compound  symmetry  functional  heat of formation [eV per atom]
monoclinic Ga4NbO8  #12  r2SCAN  -2.23